Crystal; Space group; Functional; Result
WMg2SrN4; Pmn2_1; r2SCAN shifted to the HSE06 gap; "na(589 nm) 2.31; index of refraction along b at a wavelength of 589 nm 2.30; index of refraction for c-polarized light (589 nm) 2.30"
EuNiH3; Pm-3m; DFT (r2SCAN); "Vzz(Eu) 0.00 ×10²¹ V/m²; Vzz(Ni) 0.00 ×10²¹ V/m²; Vzz(H) 0.21 ×10²¹ V/m²; EFG asymmetry parameter η at the H site 0.00; absolute value of the nuclear quadrupole coupling constant of hydrogen 0.015 MHz; highest H NQR frequency 0.011 MHz"
RhRuSr2Si2; P-4m2; DFT (r2SCAN); "C_abs/V of a small sphere in water (400–700 nm) 23 μm²/μm³; C_abs/V of a small sphere in water (700–1350 nm) 8.9 μm²/μm³"
PaGeO4Cl; C2/m; r2SCAN + SOC; r2SCAN+SOC band gap 2.82 eV
NiCrTa; Amm2; DFT (r2SCAN); "Ta 5d contribution to N(EF) in states per eV per Ta atom 0.95; Cr 3d contribution to N(EF) in states per eV per Cr atom 0.80; Ni 3d contribution to N(EF) in states per eV per Ni atom 0.70"
CuPdY; P-6m2; DFT (r2SCAN); "real permittivity ε′ at 633 nm 0.62; Im(ε) at 633 nm 11"
Pd7ScTe2; I4/mmm; DFT (r2SCAN); "average QTAIM charge of Sc 1.68 e; average QTAIM charge of Pd -0.31 e; average QTAIM charge of Te 0.23 e"
Nb3Mg5La7BaO24; P1; r2SCAN + SOC; "valence-band spin-splitting energy 0.00 meV; spin splitting ΔCB 0.00 meV"
LiSr3Cd; Cmcm; DFT (r2SCAN); "Vzz(Li) 0.01 ×10²¹ V/m²; Vzz(Cd) 1.30 ×10²¹ V/m²; EFG asymmetry parameter η at the Cd site 0.13"
NbMn3O8; Cc; r2SCAN+U; "elastic shear modulus 63.0 GPa; elastic modulus 162 GPa; Poisson coefficient 0.29; density ρ 4.77 g cm⁻³; bulk modulus 127 GPa; universal elastic anisotropy index 0.32"
GaAu4La2Ge3; P-4m2; DFT (r2SCAN); Ge 4p contribution to N(EF) in states per eV per Ge atom 0.35
Cr2Na3SbS6; C2/m; DFT (r2SCAN); "ΔE_hull 57 meV per atom; cohesive energy (E_coh) 3.60 eV/atom; density ρ 3.46 g cm⁻³; formation energy with SOC -1.055 eV/atom"